{"compound": "otherwise clean Si (001)-2×1 surface with −3.0% in-plane lattice strain", "system": "reaction SiH3* → SiH2* + H* (decomposition of an adsorbed fragment; the group's H moves to a surface Si atom that is three or more bonds from its site, and its Si atom bonds to a surface Si atom that is two bonds from its site) at the two atoms of one dimer (Si-SiH3 and Si-H), surface supercell of 2.22 nm²", "method": "RPBE//r2SCAN+rVV10", "remark": "not checked against measurements; a state with two lone dangling bonds may have a lower, spin-polarized form", "reaction energy ΔE [eV]": -0.15}